Computed values

Al(CH3)3* + RuOF4* → Al(CH3)3F* + RuOF3* on Ru(0001) was studied in optB88-vdW//rev-vdW-DF2 (remark: the same calculation in rev-vdW-DF2 missed its lab check; only an estimate, as no saddle converged; the top lies below the separated reactants or products), where its activation energy relative to the separately adsorbed reactants equals -0.36 eV.

Within r2SCAN+rVV10//rev-vdW-DF2, the reaction MoO(acac)2(OH)* + H* → MoO(acac)2* + H2O* on Mo(321) (acac: acetylacetonate) (remark: the same calculation in rev-vdW-DF2 missed its lab check; a lower path, on which other bonds change too, may exist; only an estimate, as no saddle converged) is found to have an activation energy relative to the separately adsorbed reactants of 3.07 eV.